Formula & Space group & Theory & Remark & Formation energy [eV/atom] \\
\hline
Cd3Be2Se5 & Imm2, orthorhombic & PBEsol+D3(BJ) & doubtful: it includes the strain energy of another functional's geometry & -0.54 \\